Compound, Space group, System, Method, Result
YCo2Zn, "R3m, no. 160", -, PBEsol, length of lattice vector a 3.981 Å; unit-cell parameter c 14.29 Å; volumetric mass density 6.914 g/cm3; mean NN distance 2.478 Å; closest atom–atom distance 2.300 Å
Y6GaTe5, C2/m, "neutral Y vacancy (site 1 of 2), 36-atom cell, from the pure elements", r²SCAN, defect formation enthalpy ΔHf 1.5 eV